[DFT-r2SCAN] GdIn2O4 (space group #8): density = 7.20 g/cm³, energy above competing phases = 46 meV/atom, cohesive energy = 5.27 eV/atom, states at Fermi level = 0.04 per eV per atom
[DFT-r2SCAN] AlMgN4ScSi (space group #7): density = 3.29 g/cm³, energy above competing phases = 100 meV/atom, cohesive energy = 5.68 eV/atom
[r2SCAN+U] CaV4O9 (space group P4/n): formation energy = -2.66 eV/atom
[rev-vdW-DF2] tungsten dioxide (space group #194): density = 10.28 g/cm³, energy above competing phases = 34 meV/atom [experiment: WO2 (P21/c): density = 10.8 g/cm³]